Simulation summary

r²SCAN predicts that a substitutional Cs impurity at the Ba site in Ba$_2$YCu$_3$O$_8$ (P4/mmm) (site fraction 1/4) (remark: doubtful: it includes the strain energy of another functional's geometry) has a substitution energy of 5.87 eV.
r²SCAN predicts that Ba substituting for Y in LaYAl2O6 (R32) (1 in 4) has a substitution energy of 4.48 eV.
PBE+D3 gives a substitutional O impurity at the N site (site 2 of 2) in β-Ge$_3$N$_4$ (site fraction 1/16) (remark: doubtful: it includes the strain energy of another functional's geometry) a substitution energy of -0.81 eV.
revTPSS predicts that Se substituting for S in vysotskite (PdS) (P42/m) (1 in 16) (remark: doubtful: it includes the strain energy of another functional's geometry) has a substitution energy of 0.16 eV.
r²SCAN predicts that a substitutional Ga impurity at the Si site in 3C-SiC (site fraction 1/16) has a substitution energy of 2.63 eV.
GGA-PBEsol gives a substitutional strontium impurity at the potassium site in Au₃Rb₂KSb₂ (R3̄m) (1-in-4 replacement) (remark: doubtful) a substitution energy of 0.28 eV.
r²SCAN gives a substitutional Se impurity at the P site in Ga$_3$PAs$_2$ (P3m1) (site fraction 1/4) (remark: doubtful: it includes the strain energy of another functional's geometry) a substitution energy of 0.63 eV.
r2SCAN+SOC predicts that a substitutional F impurity at the C site (next to 3 Nb and 3 Ti) in Ti$_3$NbAl$_2$C$_2$ (P3m1) (site fraction 1/8) (remark: doubtful: it includes the strain energy of another functional's geometry) has a substitution energy of -0.30 eV.